Cd<sub>4</sub>HgS<sub>3</sub>Te<sub>2</sub> in Cm, neutral tellurium vacancy (site 1 of 2), pure-element reservoirs, 30-atom supercell / MS-PBEl (remark: doubtful: it includes the strain energy of another functional's geometry) / formation energy E<sub>f</sub>: 1.73 eV
PdS in P4<sub>2</sub>/mmc, selenium on the sulfur site, doped with 6.25% selenium / r²SCAN / unit-cell parameter a: 3.509 angstrom / cell parameter along the c axis: 6.186 angstrom / average distance from the dopant site to its 4 nearest neighbors: 2.411 angstrom / relative variation of the volume per atom: 0.975 %